An In atom (neighbours O at 2.09, 2.13, 2.15, 2.24 and 2.25 Å; nearest metal Zn at 3.22 Å; 2.18 Å from the defect) at an O vacancy (charge +1; the missing O was bonded to 2 In and 2 Zn; nearest metals Zn at 1.7 Å, In at 2.1 Å, In at 2.2 Å, Zn at 2.9 Å and Zn at 3.4 Å) in a-InGaZnO (In:Ga:Zn = 5:1:3) was studied in r²SCAN (remark: not checked against measurements; a learned potential made the glass; the structure isn't a minimum in HSE06; it may ionize in a larger cell; this method's Ga and In couplings were 30 to 70% too small in two measured radicals; the isotropic part lacks core polarization; this form is never the stable one in HSE06), where its ¹¹⁵In hyperfine tensor average (Axx + Ayy + Azz)/3 equals 216 MHz, its weakest principal hyperfine coupling to the indium-115 nucleus equals 198 MHz, its middle eigenvalue of the In-115 hyperfine matrix (ordered by magnitude) equals 200 MHz and its principal value of A(¹¹⁵In) with the largest magnitude equals 250 MHz.
(cyclopentadienyl)tris(dimethylamido)hafnium adsorbed on a full inhibitor layer of HCOOH (bound by HCOOH → CHO2* + ½ H2; 7.6 per nm²), less one molecule per cell, on bare Ru(0001) (1.57 nm² cell) was studied in rev-vdW-DF2//r2SCAN+rVV10 (remark: not checked against measurements), where its ΔE_ads for the molecularly adsorbed state (negative = stable) equals -0.88 eV.